DFT results

Ba6BiAgN2 in P-6m2 by PET-OMAD-S (machine-learned potential) (remark: doubtful: the cell and its end members may not have kept one structure) → E_mix (ref. BiBa3N and AgBa3N, both P63/mmc) 14.18 meV per atom